With DFT-HSE06, we obtain for Fr4PdSi2O7 (P-1) a theoretical direct band gap of 4.08 eV, a theoretical band gap in the presence of spin-orbit coupling of 3.90 eV and a theoretical SOC-corrected minimum direct gap of 4.05 eV. With DFT-r2SCAN, we obtain for Yb3Co2H12 (#164) a per-atom electron population of the occupied H(1s) states of 1.1 and a centre of gravity of the occupied H 1s states with respect to the Fermi energy of -5.44 eV.